First-principles data

Q: What does LDA give for Cs2SnCl4Br2 (I4/mmm)?
A: The volume is 29 Å³/atom.

Q: What does PBEsol give for ZnIn4N4S (R3m) (-2% biaxial strain in the (0001) plane)?
A: The calculated band gap Eg is 0.0 eV.

Task: estimate the PBEsol result for Zn2Sn2As3Sb (C2) (remark: without LO-TO splitting).
Answer: top zone-centre optical mode 235 cm-1

Task: estimate the r2SCAN result for K3 O8 V2 Y1 (P-3m1, no. 164).
Answer: calculated band gap Eg 3.8 eV

Q: What does LDA give for Cd3 Pb1 Se2 Te2 (Amm2, no. 38)?
A: The calculated band gap Eg is 0.7 eV.

Task: estimate the PET-OMat-S (machine-learned potential) result for Au1 Ga2 La3 (P4/mmm, no. 123) ((001)-plane biaxial strain: -1.5%).
Answer: frequency of the lowest Γ-point optical mode (negative values denote imaginary frequencies) 48.95 cm-1

Q: What does HSE06 give for Cd1 S1 Se5 Zn5 (Cm, no. 8) (+2.4% shear deformation between [001] and [010])?
A: The calculated lowest direct bandgap is 2.370 eV.

Q: What does PET-OMat-S (machine-learned potential) give for Mg2 P4 Si1 Sn1 (I-4, no. 82)?
A: The frequency of the lowest Γ-point optical mode (negative values denote imaginary frequencies) is 104.0 cm-1, the average κL at 300 K is 13.50 W/mK, the lattice thermal conductivity perpendicular to the c axis at 300 K is 13.84 W/mK, the κL,c(300 K) is 12.82 W/mK and the mean κ_lat of the monoisotopic crystal at T = 300 K is 14.08 W/mK.

Task: estimate the WC result for ZrVSi (P4/nmm) (on the lattice of NbVSi).
Answer: calculated band gap Eg 0.0 eV

Q: What does SevenNet-0 (machine-learned potential) give for Mo7 Nb1 Ta4 (I4/mmm, no. 139)?
A: The S-wave velocity of the polycrystalline material is 1.729 km s⁻¹ and the elastic Debye temperature θD is 228.3 K.

Q: What does r2SCAN give for As1 Ba1 Ni1 (P-6m2, no. 187)?
A: The volume is 24 Å³/atom.

Q: What does MACE-MPA-0 (machine-learned potential) give for Au2 Mg3 Pt1 (P4/mmm, no. 123)?
A: The ΔEf is -0.7 eV atom⁻¹.